Q: What does HSEsol give for K₂ThBr₆ (P3̄1m, No. 162) (+2% strain along [112̄0], no Poisson relaxation)?
A: The calculated band gap is 5.5 eV.

Q: What does AM05 give for dimagnesium silicate (P3̄m1, No. 164) ((0001) biaxial strain, ε = +3%)?
A: The calculated band gap is 4.6 eV.
Experimentally, unstrained Mg2SiO4 (forsterite, Pnma) has an optical gap of 7.5 eV (single crystal, onset of absorption, possibly excitonic, band gap may be higher, optical transmission).

Task: estimate the LDA (VWN) result for anti-NiAs-type niobium(III) nitride (+1.6% [0001] uniaxial strain).
Answer: density of states within about 0.2 eV of the Fermi energy 0.211 states/eV per atom and mean Fermi velocity ⟨v_F⟩ 4.098 10⁵ m/s

Q: What does GGA-PBEsol give for V2Rh3 (Immm) (at 12 GPa)?
A: The density of states within about 0.2 eV of the Fermi energy is 1.032 states/eV per atom.

Q: What does HSE06+D3(BJ) give for HfSeTe (P3m1, No. 156) (+1.2% [112̄0] uniaxial strain)?
A: The density of states within about 0.2 eV of the Fermi energy is 0.144 states/eV per atom, the strain energy is 0.881 meV per atom and the stress along the uniaxial loading direction (positive for tension) is 1.082 GPa.

Task: estimate the GGA-PBEsol result for ordered RbKSe₀.₅S₀.₅ (Pmn2₁, No. 31).
Answer: CBM effective mass 0.28 m_0

Q: What does MS0 give for TaV₃In₂C₂ (P3m1, No. 156)?
A: The average volume per atom is 14 Å3/atom.

Q: What does GGA-PBEsol give for Na₂TiTeO₆ (R3, No. 146) ((0001) biaxial strain, ε = -1.6%)?
A: The strain energy is 5.732 meV per atom and the mean in-plane stress σ_∥ (positive = tensile) is -4.662 GPa.